Simulation summary

crystal; case; functional; remark; result
glassy In₂O₃; "O atom (bonded to 3 In; 2.37 Å from the defect) at interstitial H (charge -1; as H on metal; nearest metals In at 1.8 Å, In at 2.0 Å, In at 2.5 Å, In at 3.3 Å and In at 3.7 Å)"; r²SCAN; "not checked against measurements; a learned potential made the glass; usually not the lowest form at this charge; without the cell's charged background, about 0.2 eV higher per unit of positive charge; with the core hole its sign may differ"; "initial-state chemical shift of the O 1s binding energy from its mean in the defect-free film -0.50 eV; O 1s binding energy shift without final-state effects, relative to the same atom in the absence of the defect -0.36 eV"
amorphous InGaZnO4; "O atom (bonded to 2 In and 1 Ga; 3.65 Å from the defect) at interstitial H (charge +1; as a hydroxyl; nearest metals Ga at 2.5 Å, In at 2.6 Å, In at 2.8 Å, Zn at 2.8 Å and Ga at 2.8 Å)"; r²SCAN; "not checked against measurements; a learned potential made the glass; without the cell's charged background, about 0.2 eV higher per unit of positive charge; with the core hole its sign may differ"; "initial-state chemical shift of the O 1s binding energy from its mean in the defect-free film 0.10 eV; O 1s binding energy shift without final-state effects, relative to the same atom in the absence of the defect 0.17 eV"
amorphous phase of In-Ga-Zn-O with 1:1:2 cation stoichiometry; "O atom (bonded to 2 In and 2 Zn; 2.87 Å from the defect) at an O vacancy holding one H (charge +1; as H on metal; the missing O was bonded to 1 In, 1 Ga and 2 Zn; nearest metals Zn at 1.9 Å, Ga at 1.9 Å, In at 2.2 Å, Zn at 2.4 Å and In at 3.4 Å)"; r²SCAN; "not checked against measurements; a learned potential made the glass; without the cell's charged background, about 0.2 eV higher per unit of positive charge; with the core hole its sign may differ"; "initial-state chemical shift of the O 1s binding energy from its mean in the defect-free film -0.11 eV; O 1s binding energy shift without final-state effects, relative to the same atom in the absence of the defect 0.20 eV"
amorphous indium zinc oxide with an atomic In:Zn ratio of 1:2; "O atom (bonded to 3 In and 1 Zn; 3.10 Å from the defect) at an O vacancy (charge 0; the missing O was bonded to 4 In; nearest metals In at 1.7 Å, In at 1.8 Å, In at 2.5 Å, Zn at 2.9 Å and In at 2.9 Å)"; r²SCAN; "not checked against measurements; a learned potential made the glass; includes a lasting rearrangement of the glass; with the core hole its sign may differ"; "initial-state chemical shift of the O 1s binding energy from its mean in the defect-free film -0.17 eV; O 1s binding energy shift without final-state effects, relative to the same atom in the absence of the defect -0.02 eV"
amorphous In-Ga-Zn oxide (In:Ga:Zn = 1:4:1); "O atom (bonded to 2 Ga and 1 Zn; to 3 Ga without the defect; 2.55 Å from the defect) at an O vacancy (charge +2; the missing O was bonded to 1 In and 2 Ga; nearest metals Ga at 1.7 Å, Ga at 2.1 Å, In at 2.8 Å, Zn at 3.0 Å and Ga at 3.4 Å)"; r²SCAN; "not checked against measurements; a learned potential made the glass; without the cell's charged background, about 0.2 eV higher per unit of positive charge; with the core hole its sign may differ"; "initial-state chemical shift of the O 1s binding energy from its mean in the defect-free film 0.69 eV; O 1s binding energy shift without final-state effects, relative to the same atom in the absence of the defect 0.99 eV"
amorphous In-Ga-Zn oxide (In:Ga:Zn = 3:1:2); "O atom (bonded to 2 In and 1 Zn; to 3 In and 1 Zn without the defect; 2.82 Å from the defect) at an O vacancy holding one H (charge +1; as H on metal; the missing O was bonded to 3 In and 1 Zn; nearest metals Zn at 1.8 Å, In at 2.1 Å, In at 2.5 Å, In at 2.6 Å and Zn at 3.6 Å)"; r²SCAN; "not checked against measurements; a learned potential made the glass; without the cell's charged background, about 0.2 eV higher per unit of positive charge; with the core hole its sign may differ"; "initial-state chemical shift of the O 1s binding energy from its mean in the defect-free film -0.28 eV; O 1s binding energy shift without final-state effects, relative to the same atom in the absence of the defect 0.03 eV"
amorphous In-Ga-Zn oxide (In:Ga:Zn = 3:1:1); "O atom (bonded to 3 In and 1 Zn; 3.45 Å from the defect) at an O vacancy holding two H (charge +2; as one H on metal and a hydroxyl; the missing O was bonded to 2 In and 2 Zn; nearest metals In at 2.0 Å, Zn at 2.2 Å, In at 2.4 Å, Zn at 2.7 Å and Zn at 3.1 Å)"; r²SCAN; "not checked against measurements; a learned potential made the glass; without the cell's charged background, about 0.2 eV higher per unit of positive charge; with the core hole its sign may differ"; "initial-state chemical shift of the O 1s binding energy from its mean in the defect-free film 0.17 eV; O 1s binding energy shift without final-state effects, relative to the same atom in the absence of the defect 0.26 eV"
amorphous phase of In-Ga-Zn-O with 4:2:3 cation stoichiometry; "O atom (bonded to 2 In and 1 Zn; 3.82 Å from the defect) at interstitial H (charge +1; as a hydroxyl; nearest metals Zn at 2.5 Å, In at 2.6 Å, Ga at 2.6 Å, In at 3.3 Å and Ga at 3.4 Å)"; r²SCAN; "not checked against measurements; a learned potential made the glass; includes a lasting rearrangement of the glass; without the cell's charged background, about 0.2 eV higher per unit of positive charge; with the core hole its sign may differ"; "initial-state chemical shift of the O 1s binding energy from its mean in the defect-free film -0.47 eV; O 1s binding energy shift without final-state effects, relative to the same atom in the absence of the defect -0.29 eV"
amorphous phase of In-Ga-Zn-O with 1:3:2 cation stoichiometry; "O atom (bonded to 1 Ga and 2 Zn; 3.15 Å from the defect) at interstitial H (charge -1; as a hydroxyl; nearest metals Zn at 2.5 Å, In at 2.7 Å, Ga at 2.8 Å, In at 2.8 Å and In at 3.0 Å)"; r²SCAN; "not checked against measurements; a learned potential made the glass; metals trap two of the electrons, and in HSE06 such forms are almost never as stable as charge +1; includes a lasting rearrangement of the glass; without the cell's charged background, about 0.2 eV higher per unit of positive charge; with the core hole its sign may differ"; "initial-state chemical shift of the O 1s binding energy from its mean in the defect-free film 0.10 eV; O 1s binding energy shift without final-state effects, relative to the same atom in the absence of the defect 0.09 eV"
amorphous phase of In-Ga-Zn-O with 2:1:1 cation stoichiometry; "O atom (neighbours In at 2.08 Å (which has 5 O), In at 2.13 Å (6 O), In at 2.16 Å (5 O); 2.86 Å from the defect) at an O vacancy (charge 0; the missing O was bonded to 2 In and 2 Zn; nearest metals Zn at 1.6 Å, Zn at 1.9 Å, In at 2.1 Å, In at 2.5 Å and Ga at 3.4 Å)"; r²SCAN; "not checked against measurements; a learned potential made the glass; with the core hole its sign may differ"; "initial-state chemical shift of the O 1s binding energy from its mean in the defect-free film 0.12 eV; O 1s binding energy shift without final-state effects, relative to the same atom in the absence of the defect 0.29 eV"
amorphous In-Ga-Zn oxide (In:Ga:Zn = 2:1:3); O atom (neighbours Zn at 1.94 Å (which has 4 O), Zn at 2.03 Å (4 O), In at 2.10 Å (6 O), Zn at 2.13 Å (4 O)), defect-free, quenched sample 2; r²SCAN; "not checked against measurements; a learned potential made the glass"; initial-state chemical shift of the O 1s binding energy from its mean in the defect-free film 0.08 eV
amorphous phase of In-Ga-Zn-O with 3:2:1 cation stoichiometry; "O atom (bonded to 2 In, 1 Ga and 1 Zn; to 1 In, 1 Ga and 1 Zn without the defect; 2.70 Å from the defect) at interstitial H (charge -1; as H on metal; nearest metals In at 1.7 Å, In at 2.0 Å, Ga at 2.6 Å, Ga at 2.7 Å and Ga at 3.5 Å)"; r²SCAN; "not checked against measurements; a learned potential made the glass; usually not the lowest form at this charge; without the cell's charged background, about 0.2 eV higher per unit of positive charge; with the core hole its sign may differ"; "initial-state chemical shift of the O 1s binding energy from its mean in the defect-free film -0.05 eV; O 1s binding energy shift without final-state effects, relative to the same atom in the absence of the defect 0.11 eV"